DFT results

reaction Pt(Cp)* → Pt(cyclo[CCHCHCHCH])* + H* on Pt(111) by harmonic transition-state theory on rev-vdW-DF2 (remark: this method missed its lab check on barriers; an adsorbate's ring lies on the surface, and has nearly left its metal; the barrier may be too low, as DFT didn't follow the whole path) => log10 of the reverse rate coefficient in s⁻¹ per surface site at 300 °C, for unit coverages of the reacting species 9.0
reaction Ru(C6H6)(chd)* → Ru(cyclo[CCHCHCHCHCH])(chd)* + H* on Ru(10-11), chd: 1,3-cyclohexadiene by harmonic transition-state theory on optB88-vdW//rev-vdW-DF2 (remark: the same calculation in rev-vdW-DF2 missed its lab check on barriers; an adsorbate's ring lies on the surface, and has nearly left its metal) => log10 of the reverse rate coefficient in s⁻¹ per surface site at 300 °C, for unit coverages of the reacting species -18.3
loss of one N atom from adsorbed N2O to the Mo(110) surface, leaving NO* and N*, at a N(CH3)2 precoverage of 4.5 per nm², 1.12 nm² cell by harmonic transition-state theory on RPBE//rev-vdW-DF2 (remark: the layer rearranges into a higher form than its reference, and a lower one may exist; no saddle, as the path falls straight to the products) => log10 of the reverse rate coefficient in s⁻¹ per surface site at 300 °C, for unit coverages of the reacting species -6.4
CHCHCCHCH* + O* → CHCHCCHC* + OH* step on the (100) surface of Ir by harmonic transition-state theory on optB88-vdW//rev-vdW-DF2 (remark: the same calculation in rev-vdW-DF2 missed its lab check on barriers) => log10 of the reverse rate coefficient in s⁻¹ per surface site at 300 °C, for unit coverages of the reacting species 11.3
the reaction Si3H8* → SiH3SiHSiH3* + H* on Co/Si-terminated CoSi(100) precovered with 8.5 Cl per nm², 1.17 nm² cell by harmonic transition-state theory on r2SCAN+rVV10//rev-vdW-DF2 (remark: the same calculation in rev-vdW-DF2 missed its lab check on clean surfaces' barriers; the surface itself rearranges; the layer rearranges into a higher form than its reference, and a lower one may exist; the barrier may be too low, as DFT didn't follow the whole path; the slab's lower magnetic state isn't used) => log10 of the reverse rate coefficient in s⁻¹ per surface site at 300 °C, for unit coverages of the reacting species 3.4, log10(reaction probability per collision from the gas) at 300 °C, site blocking by the layer ignored -13.6
dissociation of adsorbed AlH(CH3)2 into adsorbed Al(CH3)2 and H on Al/Ir-terminated IrAl(110) with 7.8 preadsorbed Cl atoms per nm², 1.02 nm² cell by harmonic transition-state theory on rev-vdW-DF2 (remark: this method missed its lab check on clean surfaces' barriers; the saddle has no imaginary mode on a rigid slab; the layer rearranges into a higher form than its reference, and a lower one may exist; the saddle is mainly another motion than the bond's breaking) => log10 of the reverse rate coefficient in s⁻¹ per surface site at 300 °C, for unit coverages of the reacting species 6.5
the reaction Si3H8* → SiH3SiH2* + SiH3* on Si-terminated tetragonal WSi2(112) precovered with 14.5 Si per nm², 1.24 nm² cell by harmonic transition-state theory on rev-vdW-DF2 (remark: this method missed its lab check on clean surfaces' barriers; an adsorbed state may be short-lived; the surface itself rearranges; the layer rearranges into a lower form than its reference; the search may have missed a lower arrangement of the layer) => log10 of the reverse rate coefficient in s⁻¹ per surface site at 300 °C, for unit coverages of the reacting species -8.8
reaction RhCp(CO)2* → Rh(CO)2* + (Cp)* on Rh(111) by harmonic transition-state theory on RPBE//rev-vdW-DF2 (remark: a ligand is bound by another atom than usual; it probably has a faster way to split; DFT didn't follow the whole path) => log10 of the reverse rate coefficient in s⁻¹ per surface site at 300 °C, for unit coverages of the reacting species 6.1
reaction Ni(tmeda)Cl* + Al(CH3)2Cl2* → Ni(tmeda)(CH3)Cl* + Al(CH3)Cl2* on Al-terminated NiAl(100), tmeda: tetramethylethylenediamine by harmonic transition-state theory on rev-vdW-DF2 (remark: this method missed its lab check on barriers; a bond is so stretched that an adsorbate may be little more than its pieces) => log10 of the reverse rate coefficient in s⁻¹ per surface site at 300 °C, for unit coverages of the reacting species -0.8
MoI4* + SiI3* → MoI3* + SiI4* on Si-terminated h-MoSi2(10-11) by harmonic transition-state theory on r2SCAN+rVV10//rev-vdW-DF2 (remark: the same calculation in rev-vdW-DF2 missed its lab check on barriers; the surface itself rearranges) => log10 of the reverse rate coefficient in s⁻¹ per surface site at 300 °C, for unit coverages of the reacting species 5.0
surface step SiH4* + Cl* → SiH3* + HCl* on the Co/Si-terminated (110) face of CoSi2 by harmonic transition-state theory on r2SCAN+rVV10//rev-vdW-DF2 (remark: the same calculation in rev-vdW-DF2 missed its lab check on barriers; only an estimate, as no saddle converged; a reactant or product has no intact minimum) => log10 of the reverse rate coefficient in s⁻¹ per surface site at 300 °C, for unit coverages of the reacting species 7.2
Cl abstraction from adsorbed SiCl3N(C(CH3)(NCH(CH3)2))(CH(CH3)2) to give adsorbed SiCl2N(C(CH3)(NCH(CH3)2))(CH(CH3)2) and adsorbed Cl on the Ni/Si-terminated NiSi(010) surface (axes b < a < c) by harmonic transition-state theory on optB88-vdW//rev-vdW-DF2 (remark: the same calculation in rev-vdW-DF2 missed its lab check on barriers) => log10 of the reverse rate coefficient in s⁻¹ per surface site at 300 °C, for unit coverages of the reacting species -4.6, log10 of the fraction of gas-phase collisions with the surface that lead to reaction at 300 °C -0.6